Relaxed structures from a DFT study of the reaction IrF2* + H* → IrF* + HF* on Si-terminated IrSi(011) (axes b < a < c) precovered with 10.2 F per nm²

They can include metastable forms and reference structures, such as a clean host or a free molecule. Learned potentials proposed many of the starting structures, and made any amorphous part.

A slab (F16Ir48Si48), relaxed in rev-vdW-DF2 with the first 48 atoms held:
112
Lattice="13.176 0 0 -5.5698 11.9409 0 0 0 22.5" pbc="T T F"
Si 6.923 2.416 6
Si -0.296 2.818 6
Si 2.237 5.401 6
Si 8.194 5.803 6
Si -2.449 8.386 6
Si 3.507 8.788 6
Si 6.04 11.371 6
Si -1.179 11.774 6
Ir 0.398 0.6 6.788
Ir 4.62 2.107 6.788
Ir 8.888 3.585 6.788
Ir -0.066 5.092 6.788
Ir 4.201 6.571 6.788
Ir 8.423 8.078 6.788
Ir -0.485 9.556 6.788
Ir 3.737 11.063 6.788
Ir 6.696 0.194 7.05
Ir 10.963 1.672 7.05
Ir 2.009 3.179 7.05
Ir 6.277 4.657 7.05
Ir -2.677 6.164 7.05
Ir 1.59 7.643 7.05
Ir 5.812 9.15 7.05
Ir -3.096 10.628 7.05
Si 2.703 0.961 7.837
Si 8.66 1.364 7.837
Si 11.193 3.947 7.837
Si 3.973 4.349 7.837
Si 6.506 6.932 7.837
Si -0.713 7.334 7.837
Si 1.82 9.917 7.837
Si 7.777 10.319 7.837
Si 12.434 0.724 8.916
Si 5.215 1.126 8.916
Si 7.747 3.709 8.916
Si 0.528 4.111 8.916
Si 3.061 6.694 8.916
Si 9.018 7.096 8.916
Si -1.625 9.68 8.916
Si 4.331 10.082 8.916
Ir 10.131 0.415 9.704
Ir 1.222 1.894 9.704
Ir 5.444 3.401 9.704
Ir 9.712 4.879 9.704
Ir 0.758 6.386 9.704
Ir 5.025 7.864 9.704
Ir -3.929 9.371 9.704
Ir 0.339 10.849 9.704
Ir 7.136 5.941 9.84
Ir 7.497 1.484 9.93
Ir -1.368 2.966 9.896
Ir -1.894 7.433 9.918
Ir 2.432 8.947 9.882
Ir 6.617 10.433 9.943
Ir -2.262 11.91 9.88
Ir 2.838 4.536 9.978
Si 9.462 2.725 10.65
Si 0.12 8.603 10.636
Si 3.526 2.246 10.698
Si -1.259 5.277 10.738
Si 4.94 5.631 10.731
Si 2.641 11.246 10.743
Si -4.54 11.568 10.674
Si 7.361 8.176 10.75
Si 0.033 1.921 11.832
Si 3.828 7.973 11.816
Si -3.326 8.296 11.825
Si 6.124 2.495 11.928
Si 1.219 5.378 11.898
Si -0.809 11.02 11.909
Si 5.151 11.284 11.976
Ir 10.842 1.672 12.322
Ir 2.076 3.104 12.435
Ir 1.511 7.715 12.352
Ir 5.825 9.029 12.402
Ir 3.468 5.681 12.522
Ir -3.143 10.707 12.471
Ir 6.736 0.163 12.568
Ir 8.403 2.943 12.647
Ir -0.56 4.042 12.566
Ir -2.666 5.98 12.631
Ir -1.068 8.727 12.636
Ir 7.475 11.747 12.645
Ir 4.144 1.301 12.729
Ir 6.119 4.858 12.75
Ir 3.206 10.112 12.655
Ir 7.988 7.477 12.877
Si 1.847 0.896 13.584
Si 4.247 3.529 13.61
Si 8.408 5.134 13.589
Si 0.916 9.814 13.565
Si 10.517 3.648 13.691
Si 8.653 9.478 14.03
Si -1.173 6.841 14.195
F 5.151 8.053 14.504
F 3.765 6.198 14.579
F 0.172 6.079 14.674
Si 5.545 6.423 14.731
Si 6.84 0.755 14.844
F 7.375 10.197 14.772
F 7.128 7 15.013
F 6.995 2.336 15.105
F 1.748 1.024 15.177
F 4.176 3.522 15.206
F 8.488 4.949 15.191
F 0.916 9.711 15.168
F 10.764 3.527 15.268
F -3.672 9.066 15.316
F 8.097 0.116 15.588
F -1.733 7.338 15.596
F 5.518 0.37 15.654
F 5.436 5.866 16.218
